quasi-skutterudite Ca₃Rh₄Sn₁₃ by r²SCAN → bulk modulus B0 80 GPa
Sr₂AgSn₆ intermetallic [Amm2] by r²SCAN → bulk modulus B0 43 GPa
LaBe13 [Fm-3c] by r²SCAN → bulk modulus B0 108 GPa
HfSnO₃ (hafnium tin oxide) [R3̄] by r²SCAN+rVV10 → bulk modulus B0 41 GPa